[ωB97X-D3(BJ)] intermediate in the gas-phase ligand-exchange reaction CoCl2 + BH3 → CoHCl + BH2Cl, quartet, with both the old and the new bonds: net spin population on the first reactant's atoms = 2.86
[RPBE on r²SCAN+rVV10 geometries] FE ZrO2(111) (Pca2_1) between (111)-oriented rhodium plates with no voltage across them, 6 cation planes thick, fcc Rh strained to fit the film, abrupt single-domain model, polarization counted from cubic fluorite (remark: the same calculation in HSE06 missed its lab check): electron barrier (interface that the polarization points away from) = 1.68 eV, electron barrier (interface that the polarization points toward) = 1.79 eV, hole barrier (interface that the polarization points away from) = 2.24 eV, hole barrier (interface that the polarization points toward) = 2.13 eV
[CCSD(T)//ωB97X-D3(BJ)] gas-phase electron-impact dissociative ionization e + RuClBr3 → RuClBr2⁺ + Br + 2e (remark: not checked against measurements; some of this molecule's thresholds have a large triples correction; a ground state's spin is unsure): thermochemical threshold energy at 0 K = 11.17 eV
[HISS] substitutional N at the O site in a-InGaZnO with In:Ga:Zn = 10:1:1, at an O site originally bonded to In at 2.08 Å, Zn at 2.09 Å, In at 2.11 Å, In at 2.52 Å, Fermi level at the conduction band minimum, against ½N2 and ½O2 (remark: a learned potential made the glass; not checked against measurements, and a related check on crystals missed; a single hole may be bound too weakly; one site in one model; may include the glass's own relaxation): formation energy (charge 0) = 5.14 eV
[DD-r²SCAN] quartz (SiO2) (P3_221), substitutional Hg impurity at the Si site (Hg_Si), net spin 1 μB at charge -1 and 0 μB at charge -2, in a metastable form at charge -1: mass-weighted displacement ΔQ between the charge states (-1/-2) = 8.41 amu^½ Å, largest displacement of an atom between the charge states (-1/-2) = 0.48 Å
[r²SCAN+rVV10 on rescaled r²SCAN geometries] Ta2AlC (P63/mmc), neutral Ta vacancy, removed Ta referred to the pure element (remark: not checked against measurements): formation energy = 3.43 eV
[HSE06 on r²SCAN+rVV10 geometries] unsupported 7-cation-layer HfO2 (011) slab cleaved from the monoclinic P21/c phase, bare (remark: not checked against measurements; the k-mesh can miss a band edge): electron affinity (from the bulk band edge, face with the higher vacuum level) = 1.89 eV, electron affinity (from the bulk band edge, face with the lower vacuum level) = 1.38 eV
[r²SCAN ΔSCF on HSE06 geometries] SiO2-on-Si3N4 structure (model no. 2), O atom (bonded to 2 Si at 1.68 to 1.69 Å with an angle of 116°; 2.1 Å into the amorphous Si3N4 from the interface) in a stack (remark: atoms' shifts narrowly missed their lab check; one small model of the interface; includes this model's interface dipole): core-level O 1s binding-energy shift (relative to the mean line inside the amorphous SiO2) = -0.75 eV
[r²SCAN+rVV10] fluorinated silicate glass (SiOF) containing 7 at.% F (Si36F8O68 cell), one H2O molecule, at one cell's bottleneck, in a ring of 11 Si and 11 O atoms, centred 1.96 Å from the nearest atom of the undisturbed glass, closest contact H to O 2.30 Å, at the transition state (remark: the glass is a bond-switching model): Bader charge of the molecule = 0.01 e, longest bond length in the molecule = 0.968 Å, largest displacement of an atom of the glass = 0.74 Å, strain energy of the glass = 0.33 eV
[r²SCAN+SOC + Boltzmann transport with a constant mean free path] YRhB4 (Pbam), r2SCAN structure, axes c < a < b (remark: not checked against measurements): transverse orbital magnetoresistance Δρ/ρ (averaged over three axes, with field times mean free path at 100 T nm) = 2.1 %, transverse orbital magnetoresistance Δρ/ρ (averaged over three axes, with field times mean free path at 1000 T nm) = 67 %, longitudinal orbital magnetoresistance Δρ/ρ (averaged over three axes, with field times mean free path at 100 T nm) = 0.53 %, longitudinal orbital magnetoresistance Δρ/ρ (averaged over three axes, with field times mean free path at 1000 T nm) = 10 %
[r²SCAN+rVV10] Sc-doped tetragonal (P42/nmc) Hf0.5Zr0.5O2 with Sc on 6.25% of cation sites and compensating vacancies on 1.56% of O sites, clamped to the polar phase's (001) plane at -2% biaxial strain, in its own lowest orientation, one quasi-random Hf15Zr15Sc2O63 cell (remark: not checked against measurements): mean optical permittivity = 4.93
[harmonic transition-state theory on optB88-vdW//rev-vdW-DF2] SiI2CH3* → CH3* + SiI2* on Si-terminated tetragonal MoSi2(112) (remark: the same calculation in rev-vdW-DF2 missed its lab check on barriers; only an estimate, as no saddle converged): log10 of the forward rate constant in s⁻¹ (200 °C) = 0.8, log10 of the forward rate constant in s⁻¹ (300 °C) = 2.9, log10 of the forward rate constant in s⁻¹ (400 °C) = 4.4
[HSE06 hybrid DFT] wurtzite AlN (P6_3mc), Ge–Si complex (Ge_Al–Si_Al), in its lowest form at each charge (remark: the pair may not be bound; its two charges lie on unlike sites or axes; not checked against measurements): transition level above valence band (+2/0) = 4.10 eV, pressure coefficient of the transition level's height above the valence band (+2/0) = 22 meV/GPa, pressure coefficient of the transition level's depth below the conduction band (+2/0) = 21 meV/GPa
[ωB97M-V/C-PCM//B3LYP-D4] aqueous cleavage of the Si-H bond of Si-H on the dimer of a nine-atom cage cut from Si(100) and capped with H (a cluster model of silicon) by OH⁻, 3 further explicit waters, etchant at 1 mol/L, associative path (remark: this method missed its lab check): Gibbs energy of the reactant complex relative to the separated reactants (25 °C) = 37.0 kJ/mol, Gibbs energy of the first transition state relative to the separated reactants (Si-O forms, 25 °C) = 45.4 kJ/mol, Gibbs energy of the first intermediate relative to the separated reactants (adduct, 25 °C) = 22.5 kJ/mol, Gibbs energy of the second transition state relative to the separated reactants (Si-H breaks, 25 °C) = 67.7 kJ/mol, Gibbs energy of the second intermediate relative to the separated reactants (with the bond broken and a new group on the center, 25 °C) = 59.4 kJ/mol, Gibbs energy of the product complex relative to the separated reactants (25 °C) = -61.8 kJ/mol
[PBE0-D3(BJ)] gaseous SiH3I: Si-H distance = 1.48 Å, Si-I distance = 2.44 Å
[r²SCAN on r²SCAN+rVV10 geometries] Mo(110), with half a layer of O in threefold hollows (2×1), intact adsorbed Hf(OMe)4, coverage 0.89 per nm²: work function with the adsorbate = 4.25 eV
[HSE06 on r²SCAN geometries] amorphous InGaZnO4, O atom (bonded to 1 In, 1 Ga and 2 Zn; 2.48 Å from the defect) at interstitial H (charge -1; as H on metal; nearest metals Zn at 1.7 Å, In at 1.8 Å, Zn at 2.8 Å, In at 2.8 Å and Ga at 2.9 Å) (remark: such values missed their lab check; a learned potential made the glass; usually not the lowest form at this charge; the sign means little, as η is near 1): quadrupole coupling C_Q of ¹⁷O = -3.23 MHz
[HSE06 hybrid DFT] an O vacancy with added 2 F near the interface of amorphous Al2O3 on bixbyite In2O3(001), 1.2 Å into the amorphous Al2O3 from interface 1 (remark: one site in one model; a lower structure may be missing; not checked against measurements): binding energy (positive if bound) relative to 2 free F atoms (Fermi level at the VBM of bixbyite In2O3) = 3.57 eV, binding energy (positive if bound) relative to 2 free F atoms (Fermi level at mid-gap of bixbyite In2O3) = 6.17 eV, binding energy (positive if bound) relative to 2 free F atoms (Fermi level at the CBM of bixbyite In2O3) = 8.77 eV
[rev-vdW-DF2] atomic C adsorbed on Si-terminated CoSi2(111) precovered with 16.1 Si per nm², 1.12 nm² cell (remark: the surface itself rearranges): net Bader charge on the adsorbate = -2.57 e, work function change on adsorption = -0.03 eV, highest harmonic wavenumber of the adsorbate = 644 cm-1
[r2SCAN meta-GGA] cubic AlNi (Pm-3m), free-standing 0.47 nm diameter [110] nanowire, 6 atoms per repeat, as Al3Ni3, 300 K, current along the wire (remark: not checked against measurements; magnetic here, unlike the bulk, perhaps spuriously; functionals differ widely on its moments; its moments gain little, and may vanish with more k-points): ballistic conductance = 2.97 G₀, ballistic conductance per cross-sectional area = 1.33 ×10¹⁵ S/m², ratio to the bulk's ballistic conductance per area = 1.29, ratio to the bulk's conductivity (at the same constant relaxation time) = 1.33, share of the ballistic conductance in the majority spin channel = 64 %
[ωB97X-D3(BJ)] gaseous MoCl2(NH2), name: amidodichloromolybdenum: Hirshfeld charge on the Mo atom = 0.58 e, Hirshfeld charge on each Cl atom = -0.25 e, Hirshfeld charge on the amido ligand = -0.08 e, Hirshfeld spin population on the Mo atom = 2.73, Hirshfeld spin population on each Cl atom = 0.11, Hirshfeld spin population on the amido ligand = 0.06
[HSE06 hybrid DFT] Zn/Nb co-substituted wurtzite GaN with cation-site fractions of 25% Zn and 12.5% Nb, stress-free, one quasi-random Ga30Zn12Nb6N48 cell (remark: not checked against measurements): lattice constant a = 3.244 Å, lattice constant c = 5.226 Å
[optB88-vdW//rev-vdW-DF2] Ta(CH2)(CH3)2Cl2* dissociation into Ta(CH3)2Cl2* + CH2* on the nitrogen-terminated (10-11) surface of ε-TaN (remark: the same calculation in rev-vdW-DF2 missed its lab check): activation barrier from the adsorbed reactant = 0.54 eV
[r²SCAN+rVV10] S/Ni(100) with 8.3 S atoms nm⁻² adsorbed on the originally clean surface, 0.96 nm² cell: number of broken back bonds in the cell = 0.0